Simulation summary

gas-phase reaction TaEt5 → TaHEt4 + C2H4 by r²SCAN-D4//PBE0-D3(BJ) (remark: not checked against measurements) => reaction enthalpy change, ΔH_rxn (298 K) 108.4 kJ/mol
the gas-phase reaction Mg(NEt2)2 + NH3 → Mg(NH2)(NEt2) + HNEt2 by r²SCAN-D4//PBE0-D3(BJ) (remark: not checked against measurements) => reaction enthalpy change, ΔH_rxn (298 K) 6.5 kJ/mol
gas-phase reaction Ru(EtCp)2 + SiH(NH2)3 → RuH(EtCp) + Si(NH2)3(cyclo[C(CH2CH3)CHCHCHCH]), second reactant: a molecular model of a hydride on nitride; surface modeled: silicon nitride by r²SCAN-D4//ωB97X-D3(BJ) (remark: not checked against measurements) => enthalpy change from reactants to products at 298 K 353.5 kJ/mol
gas-phase reaction Hf(NHMe)(NMe2)3 → HfH(NMe2)3 + HN=CH2 by PBE0-D3(BJ) (remark: not checked against measurements) => reaction enthalpy change, ΔH_rxn (298 K) 208.7 kJ/mol, molar reaction entropy Δ_rS_m at 298 K and 1 bar 145 J/(mol K)
gas-phase insertion reaction of SiH2 with SiH2Cl2 giving SiH3SiHCl2 by CCSD(T)//ωB97X-D3(BJ) => enthalpy change from reactants to products at 298 K -221.8 kJ/mol
the gas-phase reaction Ru(tmm)(CO)2 + Si(OH)(CH3)(OSiH3)2 → RuH(OSi(CH3)(OSiH3)2)(tmm)(CO)2, second reactant: a molecular model of a silanol beside a methyl; surface modeled: a low-k organosilicate; tmm: trimethylenemethane by ωB97M-V//ωB97X-D3(BJ) (remark: not checked against measurements; the pair has a much lower bound form, so the molecule may stay on the site instead; a species has a lower, rearranged form; a species is a high-lying triplet, not what would really form) => enthalpy change from reactants to products at 298 K 133.3 kJ/mol, Gibbs free energy change for the reaction at 100 °C and 1 bar 200.5 kJ/mol, Gibbs free energy change for the reaction at 200 °C and 1 bar 219.2 kJ/mol, Gibbs free energy change for the reaction at 300 °C and 1 bar 237.6 kJ/mol, Gibbs free energy change for the reaction at 400 °C and 1 bar 255.8 kJ/mol
gas-phase reaction AlH(CH3)I → AlHI + CH3 by r²SCAN+rVV10//PBE0-D3(BJ) (remark: not checked against measurements) => molar enthalpy of reaction at 298 K 313.3 kJ/mol
the gas-phase reaction Hacac → CH3C(OH)CHCO + CH3, Hacac: acetylacetone (enol) by ωB97M(2)//PBE0-D3(BJ) => molar enthalpy of reaction at 298 K 377.1 kJ/mol
gas-phase reaction cyclo[C(O)CH2CHCHCHCHCHCH] → cyclo[C(O)CH2CHCHCHCHCCH] + H by ωB97M-V//PBE0-D3(BJ) (remark: not checked against measurements; a species has a lower, rearranged form) => molar enthalpy of reaction at 298 K 408.5 kJ/mol
the gas-phase protolysis MoCl5 + (CH3)2NNH2 → Mo(CH3N(CH3)NH)Cl4 + HCl by PBE0-D3(BJ)//ωB97X-D3(BJ) (remark: the same calculation in ωB97M-V missed its lab check on transition metals' reaction enthalpies) => enthalpy change from reactants to products at 298 K -68.7 kJ/mol
gas-phase reaction Rh(thd)(C2H4)2 + H2 → RhH(C2H4)2 + Hthd, thd: 2,2,6,6-tetramethyl-3,5-heptanedionato by ωB97M(2)//PBE0-D3(BJ) (remark: not checked against measurements) => reaction enthalpy change, ΔH_rxn (298 K) 149.8 kJ/mol
the gas-phase reaction La(OtBu)3 + NH3 → La(NH2)(OtBu)2 + tBuOH by r²SCAN-D4//PBE0-D3(BJ) (remark: not checked against measurements) => reaction enthalpy change, ΔH_rxn (298 K) 92.6 kJ/mol